Computed values

Compound & Symmetry & System & Functional & Result \\
\hline
tetragonal ZrHgCd$_{2}$ & P4/mmm & - & r²SCAN & formation enthalpy -0.15 eV per atom \\
tetragonal FeCoPt & I4mm & - & r²SCAN & G-modulus 79 GPa; Young's modulus 211 GPa \\
cubic ZrOsSb & F$\bar{4}$3m & - & r²SCAN & G-modulus 57 GPa; Young's modulus 153 GPa \\
cubic LiNi$_{7}$O$_{8}$ & Fm$\bar{3}$m & double counting: fixed, bands: r2scan, kelvin: 600 & r2SCAN+DMFT at 600 K with a fixed double counting, paramagnetic, with an assumed rate for phonons & DMFT-calculated dc resistivity in the PM phase at 600 K 442 uOhm cm \\
rhombohedral W$_{3}$N(0001) slab & R$\bar{3}$c & - & r²SCAN & surface energy per unit area 2.47 J/m² \\
NiZn2 & Pnma & - & r²SCAN & G-modulus 41 GPa; Young's modulus 113 GPa \\
BiB3O6 & Pca21 & gap: G0W0 & MPB, on r2SCAN with the gap of G₀W₀@r2SCAN & shortest anomalous-dispersion wavelength λ$_{min}$ of a waveguide 549 nm \\
monoclinic Be$_{12}$SiB$_{6}$ & Cm & wavelength: 633, thickness: 10 & GGA-PBEsol & CIELAB red–green component 35; yellowness (b*) -14; chroma √(a*² + b*²) 38; solar absorptance of a flat surface 47 %; light transmittance τ$_{v}$ of a layer of thickness 10 nm under daylight illumination 83 %; hyperbolic window width ΔE 0.00 eV \\